Al(N(CH₃)₃)* → Al* + N(CH₃)₃* on the Ru(0001) surface was studied in harmonic transition-state theory on RPBE//rev-vdW-DF2, where its log10 of the rate constant of the forward reaction in s⁻¹ at 200 °C equals 1.5, its log10 of the rate constant of the forward reaction in s⁻¹ at 300 °C equals 3.6, its log10 of the rate constant of the forward reaction in s⁻¹ at 400 °C equals 5.1 and its log10(k_rev/s⁻¹) at 300 °C, per site at unit coverages equals 12.0. Within harmonic transition-state theory on optB88-vdW//rev-vdW-DF2, the surface reaction HBr* + O* → OH* + Br* on the Mo(110) surface (remark: the same calculation in rev-vdW-DF2 missed its lab check on barriers) is found to have a log10 of the forward rate constant in s⁻¹ at 200 °C, per site at unit coverages of 12.0, a log10 of the forward rate constant in s⁻¹ at 300 °C, per site at unit coverages of 12.1, a log10 of the forward rate constant in s⁻¹ at 400 °C, per site at unit coverages of 12.1 and a log10(k_rev/s⁻¹) at 300 °C, per site at unit coverages of 1.1. Within harmonic transition-state theory on RPBE//rev-vdW-DF2, RhO(CH₂CHCH₂)(ads) → RhO(ads) + CH₂CHCH₂(ads) on Rh(111) is found to have a log10 of the rate constant of the forward reaction in s⁻¹ at 200 °C of 2.5, a log10 of the rate constant of the forward reaction in s⁻¹ at 300 °C of 4.2, a log10 of the rate constant of the forward reaction in s⁻¹ at 400 °C of 5.4 and a log10(k_rev/s⁻¹) at 300 °C, per site at unit coverages of 10.3.